formula, space group, system, functional, remark, result
NaLu₂CuSe₄, R3m, (101̄4) facet, r2SCAN+rVV10, -, surface energy 0.7 J/m^2
Ta₃GaGe₅, C2, -, r2SCAN, -, formation energy from the elements -0.2 eV atom⁻¹
Y4Bi2O11, C2, -, r2SCAN, -, density ρ 6.93 g/cm³; decomposition energy (negative if stable) 43 meV atom⁻¹; E_coh 5.73 eV atom⁻¹
diopside-type CaMgGe₂O₆, -, -, "r2SCAN+U, scaled to measurement", -, Eem(Mn²⁺) from r²SCAN+U 1.86 eV
HfPt₂CdAs₂, I4̄2d, -, r2SCAN, -, density ρ 11.54 g/cm³; decomposition energy (negative if stable) 122 meV atom⁻¹; E_coh 4.74 eV atom⁻¹; density of states at the Fermi energy 0.10 per eV per atom
Nb₂S, Cmcm, (0 1 0) facet, r2SCAN+D4, -, surface energy 1.8 J/m^2
RbBa₃Zr₄O₁₂, Im3̄m, -, r2SCAN, the magnetic order is undecided, net magnetization 0.1 μB per atom
KCa2La5Eu4, P-3m1, -, r2SCAN+rVV10, -, shear modulus of elasticity 9 GPa; Young's modulus 23 GPa